Simulation summary

## Ba3BiP (space group P21/c)
HSE06 hybrid DFT results
theoretical minimum direct energy gap: 1.17 eV
theoretical energy gap including spin-orbit interaction: 0.84 eV
theoretical minimum direct band gap with spin-orbit coupling: 1.00 eV

## cubic Ra2Sn (space group Fm-3m, No. 225)
HSE06 hybrid DFT results
theoretical minimum direct energy gap: 0.52 eV
theoretical energy gap including spin-orbit interaction: 0.18 eV
theoretical minimum direct band gap with spin-orbit coupling: 0.46 eV